Simulation summary

r2SCAN+rVV10 predicts that wz-Al0.75Sc0.25N alloyed with P at an anion fraction of 4.17% (stress-free, one quasi-random Al36Sc12P2N46 cell, single domain) (remark: not checked against measurements) has a second-order elastic constant C11 of 318 GPa, a second-order elastic constant C12 of 146 GPa, a second-order elastic constant C13 of 119 GPa, a second-order elastic constant C33 of 263 GPa and a second-order elastic constant C44 of 99 GPa.
GGA-PBEsol predicts that wurtzite AlN with Zn on 25% of the cation sites and Zr on 25% of the cation sites (stress-free, one quasi-random Al24Zn12Zr12N48 cell, single domain) (remark: not checked against measurements) has a second-order elastic constant C11 of 263 GPa, a second-order elastic constant C12 of 139 GPa, a second-order elastic constant C13 of 123 GPa, a second-order elastic constant C33 of 191 GPa and a second-order elastic constant C44 of 79 GPa.
HSE06 hybrid DFT predicts that wurtzite-type Al0.67Sc0.33N with calcium substituted on 2.08% and hafnium on 2.08% of the cation sites (stress-free, one quasi-random Al30Sc16HfCaN48 cell, single domain) (remark: not checked against measurements) has a second-order elastic constant C11 of 303 GPa, a second-order elastic constant C12 of 148 GPa, a second-order elastic constant C13 of 133 GPa, a second-order elastic constant C33 of 198 GPa and a second-order elastic constant C44 of 103 GPa.
DFT-LDA predicts that In-doped wurtzite Ga0.75Sc0.25N with In on 8.33% of cation sites (stress-free, one quasi-random Ga32Sc12In4N48 cell, single domain) (remark: not checked against measurements) has a second-order elastic constant C11 of 290 GPa, a second-order elastic constant C12 of 143 GPa, a second-order elastic constant C13 of 123 GPa, a second-order elastic constant C33 of 259 GPa and a second-order elastic constant C44 of 74 GPa.
r2SCAN meta-GGA gives B-doped wurtzite GaN with B on 16.7% of cation sites ((0001) film at +2% biaxial strain, one quasi-random Ga40B8N48 cell, single domain) (remark: not checked against measurements) a second-order elastic constant C11 of 345 GPa, a second-order elastic constant C12 of 105 GPa, a second-order elastic constant C13 of 95 GPa, a second-order elastic constant C33 of 404 GPa and a second-order elastic constant C44 of 111 GPa.
r2SCAN+rVV10 gives Be-doped wurtzite ZnO with Be on 16.7% of cation sites (stress-free, one quasi-random Zn40Be8O48 cell, single domain) (remark: not checked against measurements) a second-order elastic constant C11 of 232 GPa, a second-order elastic constant C12 of 133 GPa, a second-order elastic constant C13 of 117 GPa, a second-order elastic constant C33 of 246 GPa and a second-order elastic constant C44 of 46 GPa.
DFT-LDA predicts that Y,Nb-codoped polar orthorhombic HfO2 (Pca2₁) with 3.12% Y and 3.12% Nb on the cation sites (stress-free, one quasi-random Hf30YNbO64 cell, single domain, axis 1 the long one and 3 along the polarization as counted from fluorite) (remark: not checked against measurements) has a second-order elastic constant C11 of 422 GPa, a second-order elastic constant C22 of 413 GPa, a second-order elastic constant C33 of 395 GPa, a second-order elastic constant C23 of 139 GPa, a second-order elastic constant C13 of 133 GPa and a second-order elastic constant C12 of 170 GPa.
DFT-LDA predicts that O-doped wurtzite Al0.75Sc0.25N with O on 6.25% of anion sites and charge-compensating vacancies on 2.08% of cation sites ((0001) film at +3% biaxial strain, one quasi-random Al35Sc12N45O3 cell, single domain) (remark: not checked against measurements) has a second-order elastic constant C11 of 285 GPa, a second-order elastic constant C12 of 127 GPa, a second-order elastic constant C13 of 124 GPa, a second-order elastic constant C33 of 148 GPa and a second-order elastic constant C44 of 116 GPa.
GGA-PBEsol gives polar orthorhombic (Pca21) HfO2 with Gd on 3.12% of the cation sites and F on 1.56% of the anion sites (stress-free, one quasi-random Hf31GdO63F cell, single domain, axis 1 the long one and 3 along the polarization as counted from fluorite) (remark: not checked against measurements) a second-order elastic constant C11 of 383 GPa, a second-order elastic constant C22 of 393 GPa, a second-order elastic constant C33 of 383 GPa, a second-order elastic constant C23 of 131 GPa, a second-order elastic constant C13 of 117 GPa and a second-order elastic constant C12 of 151 GPa.
r2SCAN meta-GGA predicts that wurtzite-type GaN with zinc substituted on 8.33% and titanium on 8.33% of the cation sites ((0001) film at -2% biaxial strain, one quasi-random Ga40Zn4Ti4N48 cell, single domain) (remark: not checked against measurements) has a second-order elastic constant C11 of 365 GPa, a second-order elastic constant C12 of 162 GPa, a second-order elastic constant C13 of 112 GPa, a second-order elastic constant C33 of 396 GPa and a second-order elastic constant C44 of 83 GPa.
r2SCAN+rVV10 predicts that Nd-doped wurtzite AlN with Nd on 33.3% of cation sites (stress-free, one quasi-random Al32Nd16N48 cell, single domain) (remark: not checked against measurements) has a second-order elastic constant C11 of 220 GPa, a second-order elastic constant C12 of 117 GPa, a second-order elastic constant C13 of 108 GPa, a second-order elastic constant C33 of 239 GPa and a second-order elastic constant C44 of 53 GPa.
HSE06 hybrid DFT gives Ga,Ta-codoped polar orthorhombic ZrO2 (Pca2₁) with 3.12% Ga and 3.12% Ta on the cation sites (stress-free, one quasi-random Zr30GaTaO64 cell, single domain, axis 1 the long one and 3 along the polarization as counted from fluorite) (remark: not checked against measurements) a second-order elastic constant C11 of 318 GPa, a second-order elastic constant C22 of 394 GPa, a second-order elastic constant C33 of 396 GPa, a second-order elastic constant C23 of 128 GPa, a second-order elastic constant C13 of 90 GPa and a second-order elastic constant C12 of 119 GPa.
HSE06 hybrid DFT predicts that polar orthorhombic (Pca21) HfO2 with Mn on 6.25% of the cation sites and compensating vacancies on 3.12% of the O sites (stress-free, one quasi-random Hf30Mn2O62 cell, single domain, axis 1 the long one and 3 along the polarization as counted from fluorite) (remark: not checked against measurements) has a second-order elastic constant C11 of 344 GPa, a second-order elastic constant C22 of 384 GPa, a second-order elastic constant C33 of 392 GPa, a second-order elastic constant C23 of 127 GPa, a second-order elastic constant C13 of 102 GPa and a second-order elastic constant C12 of 130 GPa.
GGA-PBEsol gives La,Ta-codoped polar orthorhombic HfO2 (Pca2₁) with 6.25% La and 6.25% Ta on the cation sites ((001) film at -2% biaxial strain, one quasi-random Hf28La2Ta2O64 cell, single domain, axis 1 the long one and 3 along the polarization as counted from fluorite) (remark: not checked against measurements) a second-order elastic constant C11 of 427 GPa, a second-order elastic constant C22 of 398 GPa, a second-order elastic constant C33 of 402 GPa, a second-order elastic constant C23 of 154 GPa, a second-order elastic constant C13 of 145 GPa and a second-order elastic constant C12 of 192 GPa.
GGA-PBEsol predicts that wurtzite-type AlN with magnesium substituted on 16.7% and zirconium on 16.7% of the cation sites ((0001) film at +2% biaxial strain, one quasi-random Al32Mg8Zr8N48 cell, single domain) (remark: not checked against measurements) has a second-order elastic constant C11 of 271 GPa, a second-order elastic constant C12 of 124 GPa, a second-order elastic constant C13 of 119 GPa, a second-order elastic constant C33 of 159 GPa and a second-order elastic constant C44 of 103 GPa.
DFT-LDA predicts that wurtzite Al0.75Sc0.25N with Ga on 16.7% of the cation sites ((0001) film at +3% biaxial strain, one quasi-random Al28Sc12Ga8N48 cell, single domain) (remark: not checked against measurements) has a second-order elastic constant C11 of 292 GPa, a second-order elastic constant C12 of 129 GPa, a second-order elastic constant C13 of 127 GPa, a second-order elastic constant C33 of 176 GPa and a second-order elastic constant C44 of 114 GPa.
DFT-LDA predicts that Y,V-codoped polar orthorhombic ZrO2 (Pca2₁) with 9.38% Y and 9.38% V on the cation sites (stress-free, one quasi-random Zr26Y3V3O64 cell, single domain, axis 1 the long one and 3 along the polarization as counted from fluorite) (remark: not checked against measurements) has a second-order elastic constant C11 of 321 GPa, a second-order elastic constant C22 of 357 GPa, a second-order elastic constant C33 of 366 GPa, a second-order elastic constant C23 of 137 GPa, a second-order elastic constant C13 of 113 GPa and a second-order elastic constant C12 of 131 GPa.
r2SCAN+rVV10 gives wurtzite AlN with Y on 33.3% of the cation sites ((0001) film at -2% biaxial strain, one quasi-random Al32Y16N48 cell, single domain) (remark: not checked against measurements) a second-order elastic constant C11 of 260 GPa, a second-order elastic constant C12 of 139 GPa, a second-order elastic constant C13 of 132 GPa, a second-order elastic constant C33 of 257 GPa and a second-order elastic constant C44 of 59 GPa.
GGA-PBEsol gives polar orthorhombic (Pca21) Hf0.5Zr0.5O2 with Sr on 3.12% of the cation sites and compensating vacancies on 1.56% of the O sites ((111) film at -1% biaxial strain, one quasi-random Zr16Hf15SrO63 cell, single domain, axis 1 the long one and 3 along the polarization as counted from fluorite) (remark: not checked against measurements) a second-order elastic constant C11 of 382 GPa, a second-order elastic constant C22 of 369 GPa, a second-order elastic constant C33 of 362 GPa, a second-order elastic constant C23 of 125 GPa, a second-order elastic constant C13 of 124 GPa and a second-order elastic constant C12 of 155 GPa.
r2SCAN meta-GGA gives In-doped polar orthorhombic HfO2 (Pca2₁) with In on 6.25% of cation sites and charge-compensating vacancies on 1.56% of O sites ((111) film at 0% biaxial strain, one quasi-random Hf30In2O63 cell, single domain, axis 1 the long one and 3 along the polarization as counted from fluorite) (remark: not checked against measurements) a second-order elastic constant C11 of 367 GPa, a second-order elastic constant C22 of 401 GPa, a second-order elastic constant C33 of 405 GPa, a second-order elastic constant C23 of 133 GPa, a second-order elastic constant C13 of 111 GPa and a second-order elastic constant C12 of 144 GPa.
r2SCAN+rVV10 gives Y-doped wurtzite Al0.67Sc0.33N with Y on 8.33% of cation sites ((0001) film at +1% biaxial strain, one quasi-random Al28Sc16Y4N48 cell, single domain) (remark: not checked against measurements) a second-order elastic constant C11 of 272 GPa, a second-order elastic constant C12 of 145 GPa, a second-order elastic constant C13 of 131 GPa, a second-order elastic constant C33 of 174 GPa and a second-order elastic constant C44 of 104 GPa.
HSE06 hybrid DFT gives wurtzite Al0.83Sc0.17N with Y on 8.33% of the cation sites (stress-free, one quasi-random Al36Sc8Y4N48 cell, single domain) (remark: not checked against measurements) a second-order elastic constant C11 of 313 GPa, a second-order elastic constant C12 of 148 GPa, a second-order elastic constant C13 of 127 GPa, a second-order elastic constant C33 of 247 GPa and a second-order elastic constant C44 of 101 GPa.
GGA-PBEsol predicts that polar orthorhombic (Pca21) HfO2 with Sn on 6.25% of the cation sites ((111) film at -2% biaxial strain, one quasi-random Hf30Sn2O64 cell, single domain, axis 1 the long one and 3 along the polarization as counted from fluorite) (remark: not checked against measurements) has a second-order elastic constant C11 of 428 GPa, a second-order elastic constant C22 of 410 GPa, a second-order elastic constant C33 of 390 GPa, a second-order elastic constant C23 of 140 GPa, a second-order elastic constant C13 of 135 GPa and a second-order elastic constant C12 of 179 GPa.
HSE06 hybrid DFT gives wurtzite AlN with 16.7% B on the cation sublattice, the B atoms filling neighboring basal planes in turn (stress-free, Al40B8N48 cell, single domain) (remark: not checked against measurements) a second-order elastic constant C11 of 375 GPa, a second-order elastic constant C12 of 127 GPa, a second-order elastic constant C13 of 114 GPa, a second-order elastic constant C33 of 396 GPa and a second-order elastic constant C44 of 120 GPa.